Calculated properties

MgHfPtZn [F-43m], +1.5% biaxial strain in the (001) plane by r2SCAN meta-GGA → density 11.29 g/cm³, average nearest-neighbor distance ⟨d_NN⟩ 2.808 Å, min. Hf–1NN distance 2.808 Å, largest Hf–ligand distance in the first coordination shell 2.808 Å, (001) out-of-plane strain -2.032 %